crystal, space group, system, method, remark, result, experiment
ordered In0.25Al0.75P, P-4m2, under an applied pressure of 0.5 GPa, GW (G0W0 from HSE06), -, theoretical smallest direct gap 2.586 eV, -
CdLiVO4, Cmcm, at 5 GPa, MACE-MPA-0+D3(BJ) (machine-learned potential), -, volume 12.1 Å³/atom, -
CsIF2, P63/mmc, -, DFT-PBEsol, -, theoretical smallest direct gap 2.431 eV, -
Al7PSb6, I-4m2, -, SevenNet-0 (machine-learned potential), -, volume 28.6 Å³/atom, -
ordered Ta0.5Nb0.5W0.5Mo0.5, I4/mmm, "(001) biaxial strain, ε = -0.5%", DFT-r2SCAN, -, lattice constant a 4.532 Å; lattice constant c 12.95 Å; density 13.82 g/cm³; mean distance to the nearest neighbour 2.780 Å; shortest distance from W to its first shell of neighbours 2.784 Å; longest distance from W to its first shell of neighbours 2.795 Å, "unstrained Ta0.5Nb0.5W0.5Mo0.5 (bcc, Im-3m): density = 13.7 g/cm³"
PdCs2F3Cl, Amm2, -, PET-MAD-S 1.6 (machine-learned potential), -, volume 25.9 Å³/atom, -
Li5NBr2, Immm, -, PET-OMAD-S (machine-learned potential), -, volume 16.8 Å³/atom, -
Al4Ni3Fe, P4/mmm, "(100) biaxial strain, ε = -2.4%", DFT-PBEsol, without LO-TO splitting, top optical phonon 396 cm-1, -